| formula | system | functional | remark | result |
|---|---|---|---|---|
| gas-phase reaction SnCl3(OPh) → SnCl3 + OPh | - | a collision-limit estimate on PBE0-D3(BJ) | not checked against measurements | log10 of an upper bound on the high-pressure rate constant in s⁻¹ (200 °C) -4.8; log10 of an upper bound on the high-pressure rate constant in s⁻¹ (300 °C) -0.6; log10 of an upper bound on the high-pressure rate constant in s⁻¹ (400 °C) 2.4 |
| gas-phase reaction [ZnMe(OMe)]2 → 2 ZnMe(OMe) | - | a collision-limit estimate on CCSD(T)//PBE0-D3(BJ) | not checked against measurements | log10 of an upper bound on the high-pressure rate constant in s⁻¹ (200 °C) -0.9; log10 of an upper bound on the high-pressure rate constant in s⁻¹ (300 °C) 2.4; log10 of an upper bound on the high-pressure rate constant in s⁻¹ (400 °C) 4.7 |
| gas-phase reaction [Bi(OH)3]2 → 2 Bi(OH)3 | - | a collision-limit estimate on ωB97M-V//PBE0-D3(BJ) | not checked against measurements | log10 of an upper bound on the high-pressure rate constant in s⁻¹ (200 °C) 9.4; log10 of an upper bound on the high-pressure rate constant in s⁻¹ (300 °C) 11.2; log10 of an upper bound on the high-pressure rate constant in s⁻¹ (400 °C) 12.4 |
| gas-phase reaction GaCl2(SMe) → GaCl2 + SMe | - | a collision-limit estimate on r²SCAN-D4//PBE0-D3(BJ) | not checked against measurements | log10 of an upper bound on the high-pressure rate constant in s⁻¹ (200 °C) -15.3; log10 of an upper bound on the high-pressure rate constant in s⁻¹ (300 °C) -9.4; log10 of an upper bound on the high-pressure rate constant in s⁻¹ (400 °C) -5.2 |
| gas-phase reaction Al(hmds)3 → Al(hmds)2 + hmds | hmds: bis(trimethylsilyl)amido | a collision-limit estimate on PBE0-D3(BJ) | not checked against measurements | log10 of an upper bound on the high-pressure rate constant in s⁻¹ (200 °C) -26.1; log10 of an upper bound on the high-pressure rate constant in s⁻¹ (300 °C) -17.3; log10 of an upper bound on the high-pressure rate constant in s⁻¹ (400 °C) -11.1 |
| gas-phase reaction Ti(OMe)4(py) → Ti(OMe)4 + pyridine | py: pyridine | a collision-limit estimate on PBE0-D3(BJ) | not checked against measurements; at the collision or kT/h limit | log10 of an upper bound on the high-pressure rate constant in s⁻¹ (200 °C) 13.0 |
| the gas-phase reaction VCl3(OtBu) → VCl3 + OtBu | - | a collision-limit estimate on r²SCAN-D4//PBE0-D3(BJ) | not checked against measurements | log10 of an upper bound on the high-pressure rate constant in s⁻¹ (200 °C) -19.5; log10 of an upper bound on the high-pressure rate constant in s⁻¹ (300 °C) -12.7; log10 of an upper bound on the high-pressure rate constant in s⁻¹ (400 °C) -8.0 |
| gas-phase reaction Si(nPr)Cl3 → Si(nPr)Cl2 + Cl | - | a collision-limit estimate on ωB97M-V//PBE0-D3(BJ) | not checked against measurements | log10 of an upper bound on the high-pressure rate constant in s⁻¹ (200 °C) -35.2; log10 of an upper bound on the high-pressure rate constant in s⁻¹ (300 °C) -26.0; log10 of an upper bound on the high-pressure rate constant in s⁻¹ (400 °C) -19.6 |
| gas-phase reaction SiF → Si + F | - | a collision-limit estimate on PBE0-D3(BJ) | not checked against measurements | log10 of an upper bound on the high-pressure rate constant in s⁻¹ (200 °C) -48.2; log10 of an upper bound on the high-pressure rate constant in s⁻¹ (300 °C) -37.1; log10 of an upper bound on the high-pressure rate constant in s⁻¹ (400 °C) -29.3 |
| gas-phase reaction WCl2(OH)4 → WCl2(OH)3 + OH | - | a collision-limit estimate on ωB97M(2)//PBE0-D3(BJ) | not checked against measurements | log10 of an upper bound on the high-pressure rate constant in s⁻¹ (200 °C) -16.1; log10 of an upper bound on the high-pressure rate constant in s⁻¹ (300 °C) -10.1; log10 of an upper bound on the high-pressure rate constant in s⁻¹ (400 °C) -5.9 |
| gas-phase reaction YCl3(NH3) → YCl3 + NH3 | - | a collision-limit estimate on ωB97M-V//PBE0-D3(BJ) | not checked against measurements | log10 of an upper bound on the high-pressure rate constant in s⁻¹ (200 °C) 1.2; log10 of an upper bound on the high-pressure rate constant in s⁻¹ (300 °C) 4.0; log10 of an upper bound on the high-pressure rate constant in s⁻¹ (400 °C) 5.9 |
| gas-phase reaction CdEt2 → CdEt + Et | - | a collision-limit estimate on r²SCAN-D4//PBE0-D3(BJ) | not checked against measurements | log10 of an upper bound on the high-pressure rate constant in s⁻¹ (200 °C) -2.5; log10 of an upper bound on the high-pressure rate constant in s⁻¹ (300 °C) 1.3; log10 of an upper bound on the high-pressure rate constant in s⁻¹ (400 °C) 4.0 |
| gas-phase reaction [Cd(NH2)2]2 → 2 Cd(NH2)2 | - | a collision-limit estimate on ωB97M-V//PBE0-D3(BJ) | not checked against measurements | log10 of an upper bound on the high-pressure rate constant in s⁻¹ (200 °C) 4.6; log10 of an upper bound on the high-pressure rate constant in s⁻¹ (300 °C) 7.1; log10 of an upper bound on the high-pressure rate constant in s⁻¹ (400 °C) 8.9 |
| the gas-phase reaction [Li(OiPr)]2 → 2 Li(OiPr) | - | a collision-limit estimate on ωB97M-V//PBE0-D3(BJ) | not checked against measurements | log10 of an upper bound on the high-pressure rate constant in s⁻¹ (200 °C) -7.1; log10 of an upper bound on the high-pressure rate constant in s⁻¹ (300 °C) -2.5; log10 of an upper bound on the high-pressure rate constant in s⁻¹ (400 °C) 0.7 |
| the gas-phase reaction PtF4 → PtF3 + F | - | a collision-limit estimate on ωB97M-V//PBE0-D3(BJ) | not checked against measurements; spin-orbit coupling is treated only roughly | log10 of an upper bound on the high-pressure rate constant in s⁻¹ (200 °C) -11.9; log10 of an upper bound on the high-pressure rate constant in s⁻¹ (300 °C) -6.8; log10 of an upper bound on the high-pressure rate constant in s⁻¹ (400 °C) -3.2 |
| gas-phase reaction SiMe3(hfac) → SiMe3 + hfac | hfac: hexafluoroacetylacetonato | a collision-limit estimate on ωB97M(2)//PBE0-D3(BJ) | not checked against measurements | log10 of an upper bound on the high-pressure rate constant in s⁻¹ (200 °C) -29.7; log10 of an upper bound on the high-pressure rate constant in s⁻¹ (300 °C) -20.9; log10 of an upper bound on the high-pressure rate constant in s⁻¹ (400 °C) -14.8 |